Simulation summary

Q: What does HSE06@PBE give for ordered In0.5Ga0.25Al0.25P (Cm, no. 8)?
A: The calculated minimum direct energy gap is 1.738 eV.

Task: estimate the rVV10 result for a 2D form of CdCl2-type CoCl2 (3-layer stack).
Answer: ionization energy 6.59 eV

Q: What does r²SCAN+D3(BJ) give for 2H-MoSSe?
A: The a-axis lattice constant is 3.234 angstrom and the lattice constant c is 12.65 angstrom.

Task: estimate the GGA-PBEsol result for the (11-20) surface of Cd3HgSeTe3 (R3m) (4.5 Å film).
Answer: surface energy γ 0.21 J m-2

Task: estimate the PBE0@PBE result for a neutral Se vacancy (3-fold site) in HgZnSeTe (P2) (24-atom cell).
Answer: calculated width of the largest electronic gap close to EF 1.444 eV and calculated E_LUMO − E_HOMO 1.444 eV

Task: estimate the GGA-PBE result for a (11-20)-oriented film of ordered InP0.5Sb0.5 (with a thickness of about 8 Å, orientation given in the ordered crystal's own axes).
Answer: a-axis lattice constant 6.930 angstrom, unit-cell edge length b 7.587 angstrom, average nearest-neighbour interatomic distance 2.760 angstrom and distance between the outermost atomic planes 6.335 angstrom

Q: What does GGA-PBE give for the (001) facet of fcc Ni (film 10.4 angstroms in thickness) (remark: doubtful: it includes the strain energy of another functional's geometry)?
A: The surface energy γ is 2.24 J m-2.
Measurements on Ni (Fm-3m) find a mean surface energy of 1.73 J/m².

Q: What does GGA-PBE give for TiMoSi2 (P21/m, no. 11)?
A: The density of states within about 0.2 eV of the Fermi energy is 0.550 states/eV per atom.